We ran DFT (r2SCAN) on LaIr2SnSb (space group P4/nmm, #129) and found that its zz component of the La electric-field-gradient tensor in its principal axis system is 6.20 ×10²¹ V/m², its quadrupole asymmetry parameter for lanthanum is 0.00, its La quadrupolar coupling magnitude is 30.9 MHz, its highest nuclear quadrupole resonance frequency of lanthanum is 6.62 MHz, its zz component of the Sn electric-field-gradient tensor in its principal axis system is -8.67 ×10²¹ V/m² and its quadrupole asymmetry parameter for tin is 0.00.
When Ag5ZnF8 (space group I-4, #82) is calculated with DFT (r2SCAN), the zz component of the Zn electric-field-gradient tensor in its principal axis system is 9.48 ×10²¹ V/m², the quadrupole asymmetry parameter for zinc is 0.00, the Zn quadrupolar coupling magnitude is 28.0 MHz and the highest nuclear quadrupole resonance frequency of zinc is 8.39 MHz.
When RbCuMnS3 (space group P21/m, #11) is calculated with DFT (r2SCAN), the zz component of the Rb electric-field-gradient tensor in its principal axis system is -4.83 ×10²¹ V/m², the quadrupole asymmetry parameter for rubidium is 0.93, the Rb quadrupolar coupling magnitude is 15.6 MHz, the highest nuclear quadrupole resonance frequency of rubidium is 8.85 MHz, the zz component of the Cu electric-field-gradient tensor in its principal axis system is 1.94 ×10²¹ V/m² and the quadrupole asymmetry parameter for copper is 0.48.
When RbSrNpBr6 (space group P-31c) is calculated with r2SCAN+U, the zz component of the Rb electric-field-gradient tensor in its principal axis system is 0.182 ×10²¹ V/m², the quadrupole asymmetry parameter for rubidium is 0.00, the Rb quadrupolar coupling magnitude is 0.587 MHz, the highest nuclear quadrupole resonance frequency of rubidium is 0.293 MHz, the zz component of the Sr electric-field-gradient tensor in its principal axis system is 1.50 ×10²¹ V/m² and the quadrupole asymmetry parameter for strontium is 0.00.
We ran r2SCAN+U on Sr2YCu2CoO7 (space group Fmmm, #69) and found that its zz component of the Sr electric-field-gradient tensor in its principal axis system is -6.18 ×10²¹ V/m², its quadrupole asymmetry parameter for strontium is 0.13, its Sr quadrupolar coupling magnitude is 45.6 MHz, its highest nuclear quadrupole resonance frequency of strontium is 7.59 MHz, its zz component of the Y electric-field-gradient tensor in its principal axis system is -2.26 ×10²¹ V/m² and its quadrupole asymmetry parameter for yttrium is 0.08.
When KNaPdTe2 (space group Cmc21, #36) is calculated with r2SCAN+rVV10, the zz component of the K electric-field-gradient tensor in its principal axis system is 0.85 ×10²¹ V/m², the quadrupole asymmetry parameter for potassium is 0.79, the K quadrupolar coupling magnitude is 1.24 MHz, the highest nuclear quadrupole resonance frequency of potassium is 0.683 MHz, the zz component of the Na electric-field-gradient tensor in its principal axis system is -0.68 ×10²¹ V/m² and the quadrupole asymmetry parameter for sodium is 0.80.
When RaSr2(PO4)2 (space group R-3m, #166) is calculated with DFT (r2SCAN), the zz component of the Ra electric-field-gradient tensor in its principal axis system is -42.3 ×10²¹ V/m², the quadrupole asymmetry parameter for radium is 0.00, the zz component of the Sr electric-field-gradient tensor in its principal axis system is 0.00 ×10²¹ V/m², the zz component of the P electric-field-gradient tensor in its principal axis system is -0.79 ×10²¹ V/m² and the quadrupole asymmetry parameter for phosphorus is 0.00.
We ran r2SCAN+rVV10 on SrZnSb2 (space group Pnma) and found that its zz component of the Sr electric-field-gradient tensor in its principal axis system is 0.82 ×10²¹ V/m², its quadrupole asymmetry parameter for strontium is 0.71, its Sr quadrupolar coupling magnitude is 6.04 MHz, its highest nuclear quadrupole resonance frequency of strontium is 0.965 MHz, its zz component of the Zn electric-field-gradient tensor in its principal axis system is -1.31 ×10²¹ V/m² and its quadrupole asymmetry parameter for zinc is 0.37.
When (C6H8N2)(C6I2F4) (space group P-1, #2) is calculated with r2SCAN+rVV10, the zz component of the N electric-field-gradient tensor in its principal axis system is -9.12 ×10²¹ V/m², the quadrupole asymmetry parameter for nitrogen is 0.42, the N quadrupolar coupling magnitude is 4.51 MHz, the highest nuclear quadrupole resonance frequency of nitrogen is 3.85 MHz, the zz component of the I electric-field-gradient tensor in its principal axis system is 130 ×10²¹ V/m² and the quadrupole asymmetry parameter for iodine is 0.05.
We ran DFT (r2SCAN) on LaYPd3 (space group Cmcm, #63) and found that its zz component of the La electric-field-gradient tensor in its principal axis system is 2.74 ×10²¹ V/m², its quadrupole asymmetry parameter for lanthanum is 0.26, its La quadrupolar coupling magnitude is 13.7 MHz, its highest nuclear quadrupole resonance frequency of lanthanum is 2.91 MHz, its zz component of the Y electric-field-gradient tensor in its principal axis system is -1.48 ×10²¹ V/m² and its quadrupole asymmetry parameter for yttrium is 0.45.
When ZnMnTe2 (space group P-4m2) is calculated with r2SCAN+rVV10, the zz component of the Zn electric-field-gradient tensor in its principal axis system is 0.27 ×10²¹ V/m², the quadrupole asymmetry parameter for zinc is 0.00, the Zn quadrupolar coupling magnitude is 0.800 MHz, the highest nuclear quadrupole resonance frequency of zinc is 0.240 MHz, the zz component of the Mn electric-field-gradient tensor in its principal axis system is -1.02 ×10²¹ V/m² and the quadrupole asymmetry parameter for manganese is 0.00.
We ran DFT (r2SCAN) on La2Zn3In3 (space group Pmmm, #47) and found that its zz component of the La electric-field-gradient tensor in its principal axis system is 1.46 ×10²¹ V/m², its quadrupole asymmetry parameter for lanthanum is 0.53, its La quadrupolar coupling magnitude is 7.26 MHz and its highest nuclear quadrupole resonance frequency of lanthanum is 1.51 MHz.